Computed values

According to r²SCAN+rVV10, YPSe2S2 in P-1 has a field gradient Vzz (Y) of 3.03 ×10²¹ V/m², a field gradient's asymmetry (Y) of 0.93, a field gradient Vzz (P) of -1.75 ×10²¹ V/m² and a field gradient's asymmetry (P) of 0.39.
At the DFT (r2SCAN) level, LiTlTcF6 in P-31c shows a magnetic moment of 0.00 μB per atom.
According to r²SCAN+rVV10, Ni2CrTe3 in P21/m has a mean Bader basin volume (Ni) of 13.0 Å³, a mean Bader basin volume (Cr) of 11.6 Å³ and a mean Bader basin volume (Te) of 31.6 Å³.
At the r²SCAN+rVV10 level, Rb2ZnGeS4 in Fddd shows a volume of 27.5 Å³ per atom.
At the DFT (r2SCAN) level, La5Ag4Au in P4/mmm shows an elastic constant (C11) of 77.1 GPa, an elastic constant (C12) of 47.1 GPa, an elastic constant (C13) of 48.3 GPa, an elastic constant (C33) of 77.7 GPa, an elastic constant (C44) of 21.6 GPa and an elastic constant (C66) of 21.6 GPa.
According to DFT (r2SCAN), the Mg-Rh-Bi compound MgRh2Bi2 in Pmmn has a resistivity times mean free path along worst axis of 30.3 ×10⁻¹⁶ Ω m² and a spin polarisation of current of 15 %.
At the DFT (r2SCAN) level, the Ba-Ga-Al compound Ba3Ga2Al4 in C2/m shows an interband ε2 (3 eV) of 13 and an interband ε2 (5 eV) of 5.7.
At the DFT (r2SCAN) level, Yb2TeO6 in P321 shows a mean Bader basin volume (Yb) of 12.5 Å³, a mean Bader basin volume (Te) of 8.3 Å³ and a mean Bader basin volume (O) of 14.3 Å³.
According to DFT (r2SCAN), the Ti-Zn compound Ti3Zn4 in P63/m has a states at the Fermi level per eV per atom of its element (Ti 3d) of 0.92 and a states at the Fermi level per eV per atom of its element (Zn 3d) of 0.014.
According to DFT (r2SCAN), Sr2Ni3CuGe2 in P3m1 has a plasma frequency of 5.11 eV, a rms Fermi velocity of 6.50 ×10⁵ m/s, a resistivity times mean free path of 12.9 ×10⁻¹⁶ Ω m², a lowest plasma frequency of 0.94 eV, a highest plasma frequency of 6.22 eV and a resistivity times mean free path along best axis of 8.77 ×10⁻¹⁶ Ω m².
According to DFT (r2SCAN), Cu2Mg(PO4)2 in C2 has an electron effective mass of 44.00 electron masses.
According to r²SCAN+U, the neodymium dysprosium chromium oxide NdDyCr2O8 in F222 has an effective density of valence states at 300 K of 6.5e+20 per cm³, a distance to the next valence band of its spin of 0.01 eV and a distance to the valence top of the other spin of 2.13 eV.
According to r²SCAN+rVV10, C5H4CoNO3P in P21/c has a magnetic moment of 0.10 μB per atom.
At the r²SCAN+rVV10 level, uranium monobismuthide (UBi) in R-3m shows a wavelength (dip in reflectance) of 620 nm and a reflectance (dip in reflectance) of 37 %.
According to r²SCAN+rVV10, the yttrium scandium telluride YSc3Te2 in C2/m has a mean Bader basin volume (Y) of 17.6 Å³, a mean Bader basin volume (Sc) of 19.2 Å³ and a mean Bader basin volume (Te) of 37.7 Å³.
At the DFT (r2SCAN) level, the V-Ru-Rh compound V3RuRh6 in P21/m shows a resistivity times mean free path along worst axis of 21.1 ×10⁻¹⁶ Ω m² and a spin polarisation of current of 11 %.
At the hybrid DFT (HSE06) level, the cesium sodium tin fluoride CsNaSnF6 in Pbcn shows a computed band gap of 7.84 eV.
At the r²SCAN+U+rVV10 level, CsGeVCl6 in P312 shows a magnetic moment of 0.22 μB per atom.
According to r²SCAN+rVV10, the sodium thallium cerium telluride NaTlCe2Te4 in P2/m has an energy above hull of 12 meV/atom, a cohesive energy of 4.17 eV/atom and a density of 5.96 g/cm³.
At the DFT (r2SCAN) level, the nickel tin antimonide Ni9Sn2Sb in P4/mmm shows a field gradient Vzz (Sn) of -0.05 ×10²¹ V/m², a field gradient's asymmetry (Sn) of 0.00, a field gradient Vzz (Sb) of 0.40 ×10²¹ V/m², a field gradient's asymmetry (Sb) of 0.00, a quadrupole coupling size (Sb) of 5.21 MHz and a highest NQR line (Sb) of 1.56 MHz.
At the DFT (r2SCAN) level, the lanthanum tin antimonide La6SnSb in P4/mmm shows a wavelength (dip in reflectance) of 450 nm and a reflectance (dip in reflectance) of 43 %.
According to r²SCAN+rVV10, TlSrSeI in R3m has an electron effective mass of 1.80 electron masses.
According to r²SCAN+rVV10, Cs2HfCl2F4 in C2/m has an electron effective mass of 3.80 electron masses.
At the DFT (r2SCAN) level, the Sc-Rh-Ag compound Sc4RhAg in F-43m shows a colour CIELAB (L*) of 81, a colour CIELAB (a*) of -4, a colour CIELAB (b*) of 7 and a colour CIELAB (C*) of 8.